Simulation summary

- W(110) (clean) vs. a-SiO2 (4.1 OH nm⁻²), initial uptake of HfI4 after the inhibitor aniline (100 Pa; a full layer wherever it stays), precursor pressure of 10 Pa: transition-state theory on optB88-vdW//r2SCAN+rVV10 (no better than guessing on published processes) (remark: r2SCAN+rVV10 missed its lab check on sticking probabilities; first steps on ideal surfaces, not a film's selectivity; one patch of a glass that a learned potential made; the reference surface relaxed to a lower form; the slab has a lower form; this approach missed its lab check on selectivity; uptake on W(110) may be too high) log10[uptake rate on W(110) / uptake rate on SiO2] at 150 °C 0.0, log10[uptake rate on W(110) / uptake rate on SiO2] at 250 °C 0.0, log10[uptake rate on W(110) / uptake rate on SiO2] at 350 °C 0.0